2H-aluminium nitride, V_Al-Sc_Al, total spin moment of 1 μB in the -2 charge state and 0 μB in the -3 charge state, with a metastable structure in the -2 charge state by DD-r²SCAN (remark: such barriers missed their lab check, and real ones can be far lower) → classical barrier to electron trapping by the defect in charge state -2, from configuration-coordinate curves 1.78 eV, Eb (Marcus), electron capture, q = -2 1.70 eV, non-radiative hole-capture barrier by Marcus theory, starting from charge state -3 1.71 eV
sphalerite zinc telluride, interstitial O diffusion, path: the lowest for long-range travel, charge 0 by HSE (remark: not checked against measurements) → lowest principal component of the activation elastic dipole tensor, transition state minus the orientation average of the ground state (positive if the crystal expands) -1.5 eV, intermediate principal value of the saddle-point elastic dipole tensor relative to the orientation-averaged ground state (positive = expansive) -1.1 eV, ΔP_max, largest principal elastic dipole of the transition state after subtracting the orientation-averaged ground-state dipole (positive for dilatation of the crystal) 1.3 eV
α-quartz SiO2(10-10) with 7.6 vicinal silanols per nm², ordered monolayer of the aminosilane C14H16F17NSi (O-H* + R-SiMe2(NMe2) → O-SiMe2R* + HNMe2, R = 1H,1H,2H,2H-perfluorodecyl), 2.55 × 10¹⁴ molecules/cm², 2 per cell by rev-vdW-DF2 (remark: not checked against measurements) → grafting energy per molecule from the vapour onto the ungrafted surface (favourable when negative) -1.16 eV, energy change per unit area on reaction of the gas with the uncoated surface (negative if energy is released) -2.9 eV/nm²
Ta₂O₅ in the amorphous state, reaction Ta-O + H2S → Ta-SH + H-O of one molecule with one Ta-O bond, scission of a representative 2.02 Å bond, with 6 O around the attacked tantalum and 2 Ta subtending 167° at the leaving oxygen by rev-vdW-DF2 on r²SCAN+rVV10 geometries (remark: barely checked against measurements; a learned potential made the glass; other bonds change too; probably about 0.2 eV too low, to judge by coupled cluster on molecules; the search is unsure in glasses with a metal; includes the molecule's move from another atom, where it may react more easily; the attacked bond doesn't fully break) → activation energy relative to the molecule's lowest-energy state next to the bond 1.40 eV
alpha-aluminium oxide, Hᵢ-C_O, net magnetization 1 μB (q = 0), 0 μB (q = -1) by HSE (remark: such energies were too low in their lab check) → Eem for electron capture at q = 0 (vertical, if radiative) 2.85 eV, vertical electron photoionization energy of the defect in charge state -1 5.98 eV, Eem for hole capture at q = -1 (vertical, if radiative) 2.14 eV, vertical valence-band-to-defect transition energy, initial charge 0 5.26 eV
outward transport of nitrogen atoms at the ScSi (010) facet terminated by scandium, c < a < b, 1.7 N nm⁻², lowest-energy site ≤ 2.15 Å deep to lowest-energy surface site by rev-vdW-DF2 + harmonic transition-state theory (remark: not checked against measurements) → log10 k (k in s⁻¹) at 200 °C 0.0, log10 k (k in s⁻¹) at 300 °C 2.3, log10 k (k in s⁻¹) at 400 °C 3.9
o-Hf₀.₅Zr₀.₅O₂ layer with TiN(111) contacts on both sides and a surplus of 5.6 O atoms per nm², Hf atom (bonded to 6 O at 2.00 to 2.34 Å and 1 Cl at 2.62 Å; bonded to the added Cl; 2.9 Å into the orthorhombic Hf0.5Zr0.5O2 from the electrode's outer plane that the polarization points towards) at interstitial Cl (1.5 Å into the orthorhombic Hf0.5Zr0.5O2 from the electrode's outer plane that the polarization points towards) in a stack by r²SCAN (remark: one small model of the interface; the oxide has a head-to-head domain wall; includes a wider rearrangement of the stack; atoms move off their sites) → q_Bader(Hf) in the ground state 2.65 e, electron gain Δn at the core-hole site (bands within ~1 eV of EF) 0.76
Si2Cl6 adsorbed on Co/Si-terminated CoSi(100) precovered with 1.3 iPr-amd per nm², 1.56 nm² cell, iPr-amd: N,N'-diisopropylacetamidinate by rev-vdW-DF2 (remark: this method missed its lab check on clean surfaces) → ΔE_ads (negative for stable adsorption) -1.35 eV
H adsorbed on clean GaAs(110), coverage 5.9 nm⁻², reaction 1/2 H2(g) → H(surface), A = 1.35 nm² per surface cell by r²SCAN+rVV10 (remark: this method missed its lab check on metals) → avg. reaction energy, zero to current coverage -0.15 eV, coverage-averaged reaction energy, 4.4 nm⁻² → this coverage -0.12 eV
amorphous Ga-Zn oxide (Ga:Zn = 1:1), O atom (bonded to 2 Ga and 1 Zn; 2.97 Å from the defect) at interstitial H (charge -1; as a hydroxyl; nearest metals Ga at 2.3 Å, Zn at 2.4 Å, Zn at 2.6 Å, Zn at 2.7 Å and Zn at 2.9 Å) by r²SCAN (remark: such values missed their lab check; a learned potential made the glass; metals trap two of the electrons) → electric quadrupole coupling constant C_Q of the O-17 nucleus 4.79 MHz, electric-field-gradient (EFG) asymmetry η 0.74
amorphous multicomponent oxide with In, Ga and Zn cations in a mole ratio of 5:1:6, Zn atom (neighbours O at 1.91, 1.93, 2.09 and 2.12 Å; nearest metal Zn at 2.80 Å), pristine structure from quench run 7 by r²SCAN ΔSCF (remark: not checked against measurements; a learned potential made the glass) → zinc 2p core-level binding energy minus its mean value in the film without defects 0.57 eV
rhombohedral ZnInGaO₄ (IGZO) (space group #160), point defect Au_In, ordered supercell, charge state 0, 1E+20 defects/cc, isotropic average by HSE06 (partly with r²SCAN force constants) + T-matrix and Boltzmann transport (remark: the same calculation in r2SCAN missed its lab check; the real, disordered material conducts heat much less well) → κ_lat at 300 K with the defects modeled as pure mass disorder 22.1 W m-1 K-1, lattice thermal conductivity κL at 300 K including only the force-constant perturbation of the defect 22.3 W m-1 K-1
Si(100)-2×1 with the dangling bond of every dimer atom saturated by one H, etch step (*Si)2(*SiH)Si• + HBr(g) → (*Si)2(*SiH)SiBr + H(g) (the dangling bond taking Br from HBr), 1.18 nm² slab model by r²SCAN+rVV10 (remark: not checked against measurements) → reactant adsorption energy (negative if bound) -0.30 eV, reaction energy from separated reactants to separated products 0.24 eV, E(adsorbed products) − E(separated reactants) 0.20 eV, desorption energy of the gas-phase product 0.03 eV
amorphous In-Ga oxide (In:Ga = 2:1), O atom (neighbours Ga at 1.81 Å (which has 4 O), Ga at 1.90 Å (4 O), In at 2.13 Å (6 O); 3.4 Å from the defect) at an O vacancy (charge 0; the missing O was bonded to 1 In and 2 Ga; nearest metals In at 1.5 Å, Ga at 1.9 Å, In at 3.2 Å, Ga at 3.2 Å and Ga at 3.4 Å) by r²SCAN (remark: such values missed their lab check; a learned potential made the glass; includes a lasting rearrangement of the glass) → electric quadrupole coupling constant C_Q of the O-17 nucleus 5.38 MHz, electric-field-gradient (EFG) asymmetry η 0.64
(010)-oriented β-Ga₂O₃ with a hydroxylated surface (terminal OH: 5.8 × 10¹⁴ cm⁻², bridging OH: 5.8 × 10¹⁴ cm⁻²), C atom (in C6H18HfN3; bonded to 3 H and N; one of 6 alike) of the adsorbed product of the step O-H* + Hf(NMe2)4 → O-Hf(NMe2)3* + HNMe2, areal coverage of 0.73 per square nanometer by PBEsol ΔSCF on r²SCAN+rVV10 geometries (remark: not checked against measurements; the product may have lower forms) → carbon 1s core-electron binding-energy shift relative to C bonded to 3 H and N in gaseous Hf(NMe2)4, averaged over 8 such atoms -0.86 eV
isolated In adatom at the A-type step (square microfacet) of Al(111) by transition-state theory on RPBE with r²SCAN+rVV10's prefactor (remark: the same calculation in r2SCAN+rVV10 missed its lab check on barriers; only a scale, as the barrier is under 3 kT) → hop frequency per pathway along the bottom of the step at 400 °C 1.2e+11 s⁻¹
the reaction Al(N(CH3)2)3* → Al(N(CH3)2)2* + N(CH3)2* on Al-terminated RuAl(100) precovered with 5.0 Cl per nm², 1.61 nm² cell by rev-vdW-DF2 (remark: this method missed its lab check on clean surfaces' barriers; the layer rearranges into a higher form than its reference, and a lower one may exist) → ETS − EIS, with the adsorbed reactant as initial state 1.48 eV
pristine (101̄0) facet of β-phase Si₃N₄, C atom (in C2H5Zn; bonded to 3 H and C) of reacted ZnEt2 (split into C2H5Zn (on N) and C2H5 (on Si)), areal coverage of 0.76 per square nanometer by PBEsol ΔSCF on r²SCAN+rVV10 geometries (remark: its lab check passed, but had no case like this; other products may be lower) → C 1s binding energy (referenced to the vacuum level of the adsorbate-free surface, calibrated to one measured line) 289.91 eV
ordered Hf₀.₅Zr₀.₅O₂ (space group #7), point defect Ta_Hf, polar orthorhombic phase, Hf and Zr in alternate (001) planes, charge -1, spin 1, about C1 symmetry, nucleus: O with 1 Hf at 2.02 Å, 1 Zr at 2.08 Å and 1 Ta at 2.17 Å, 2.17 Å from the atom with the most spin by HSE → ¹⁷O A-tensor eigenvalue of smallest magnitude 0.66 MHz, ¹⁷O A-tensor eigenvalue of intermediate magnitude -1.54 MHz, largest-magnitude principal value of the ¹⁷O hyperfine tensor 3.81 MHz, A_iso^core(¹⁷O) 0.51 MHz
2×1 reconstruction of the clean Si(001) surface, reaction SiH3Cl(g) → SiH2Cl* + H* (dissociative adsorption) at neighbouring atoms of two dimers in one row (bare Ge and bare Ge), lateral cell area of 2.36 nm² by transition-state theory on r²SCAN+rVV10 (remark: this method missed its lab check on barriers; a state with two lone dangling bonds may have a lower, spin-polarized form) → log10 k (s⁻¹) for barrier crossing from the adsorbed state, 400 °C 7.7, log10 k (s⁻¹) for barrier crossing from the adsorbed state, 600 °C 8.5
W-doped InGaZnO₄ (R3m, 4% of Zn sites, 4.9×10²⁰ cm⁻³), Ga and Zn separated into different layers, periodic neutral dopants, undoped r2SCAN lattice parameters, site sym. 3m, w/o SOC by LAK on r²SCAN geometries (remark: not checked against measurements) → first moment of the minority-spin W d-derived conduction-band level, measured from the VBM 4.84 eV, lowest energy of the minority-spin W d-like level lying in the conduction band, measured from the valence-band maximum 4.54 eV, top of the minority-spin-channel W d band inside the conduction band, referenced to the VBM 5.19 eV, occupancy of the minority-spin W d level in the conduction band 0.0 %, W character of the minority-spin W d resonance in the conduction band 50 %
interstitial O near the interface of amorphous Al2O3 on β-Ga2O3(-201), 3.1 Å into the amorphous Al2O3 from interface 1, bonded to 2 Al + 1 O at charge +2, bonded to 3 Al at charge -2 by HSE (remark: one site in one model) → total spin magnetic moment (q = -2) 0.00 μB, shortest bond length of the O atom, to Al, charge state -2 1.842 Å, intrinsic atomic orbital charge, O atom, q = -2 -0.90 e
cubic ordered Mg₀.₁₂₅Zn₀.₈₇₅Se (space group #216), point defect Sn_Se, site 16e of an ordered alloy, 4 Zn neighbours, ⟨d⟩ = 2.47 Å by DD-RSH-CAM → ZPL energy for hole capture by the 0 charge state 1.64 eV, dFC (hole capture, initial charge state 0) 0.37 eV, ⟨ħω⟩ (h⁺ capture, initial q = 0) 23 meV, HR factor S, lower limit (h⁺ capture, charge state 0) 16.3, classical nonradiative hole-trapping barrier (defect charge 0 before capture) 1.07 eV, free-to-bound emission peak (radiative hole capture, initial q = 0) 1.26 eV
the reaction N2H4* → NH2NH* + H* on Ru(0001) precovered with 2.0 tmm per nm², 1.02 nm² cell, tmm: trimethylenemethane by optB88-vdW//rev-vdW-DF2 (remark: the same calculation in rev-vdW-DF2 missed its lab check on clean surfaces' barriers; any barrier to entering the layer is left out) → saddle-point energy with respect to the gaseous reactant -0.53 eV
wurtzite GaN (space group P63mc), Fe on Ga's site next to interstitial N, charge +2, spin 2, about C1 symmetry, nucleus: N with 1 N at 1.18 Å, 1 Fe at 1.96 Å and 1 Ga at 2.00 Å, part of the defect, 1.96 Å from the atom with the most spin by HSE (remark: may be spin-contaminated) → l = 1 component of the spin population in the atom's PAW sphere -0.123 electrons
SiIOCH(CH₃)₂* decomposition to SiOCH(CH₃)₂* + I* on the Si termination of C49-TiSi₂(021) in the a < c < b cell setting by RPBE//rev-vdW-DF2 (remark: the surface itself rearranges; no saddle, as the path falls straight to the products) → ΔE_max of the proposed path vs. adsorbed reactant 0.26 eV
2×1 reconstruction of the clean Ge(001) surface, reaction NH3(g) → NH2* + H* (dissociative adsorption; NH2 goes to the Ge atom and H to the Sn atom) at the two atoms of one dimer (bare Ge and bare Sn), lateral cell area of 2.56 nm² by r²SCAN+rVV10 (remark: this method missed its lab check on barriers) → activation barrier relative to the adsorbed state 1.76 eV, TS energy vs. separated reactants 0.50 eV, activation energy for the back reaction 1.12 eV
α-AlF3 (space group R-3c), Ca on Al's site, with the pure elements as reservoirs by r²SCAN with HSE06 band edges (remark: not converged with the cell's size; not checked against measurements) → defect formation energy with EF halfway between the VBM and CBM 2.00 eV, stable charge state q at midgap EF -1 e
In:CdS in the wurtzite (P6₃mc) structure at [In] = 5.5×10²⁰ cm⁻³, i.e. 2.78% of the Cd sites, ordered neutral dopants, r2SCAN+rVV10 lattice parameters of the pristine host, spin-orbit coupling neglected by LAK on r²SCAN geometries (remark: not checked against measurements) → EF − E_CBM 0.848 eV
hydroxylated m-HfO₂(1̄11) surface (OH coverage: 2.3 nm⁻² terminal, 2.3 nm⁻² bridging), band of the antisymmetric C-H stretch of CH3 bonded to C (2 modes per cell) at the reacting site after the step O-H* + Si(nPr)Cl3 → O-Si(nPr)Cl2* + HCl, A_cell = 1.3 nm² by GGA-PBEsol (remark: not checked against measurements; the product may have lower forms; rough, from few k-points) → infrared band strength per cell, summed over the two in-plane axes 72 km/mol
non-crystalline Ga-Zn oxide of metal composition Ga:Zn = 1:5, Ga atom (bonded to 4 O; 3.29 Å from the defect) at an O vacancy (charge +2; the missing O was bonded to 2 Ga and 1 Zn; nearest metals Zn at 2.3 Å, Ga at 2.9 Å, Ga at 2.9 Å, Zn at 3.0 Å and Zn at 3.2 Å) by r²SCAN (remark: such values missed their lab check; a learned potential made the glass; includes a lasting rearrangement of the glass) → ⁷¹Ga QCC (C_Q) -21.2 MHz, electric-field-gradient (EFG) asymmetry η 0.68
unpassivated (110) face of rutile-structured TiO₂, ordered monolayer of the sulfonic acid C6H6O3S (R-SO3H → RSO3* + H*, R = phenyl, H* on a surface anion), 3.49 × 10¹⁴ molecules/cm², 2 per cell by rev-vdW-DF2 (remark: sensitive to the slab's thickness) → mean molecule–substrate bond count 1.5 per molecule, bond length ⟨r(O_mol–Ti_surf)⟩ 2.05 Å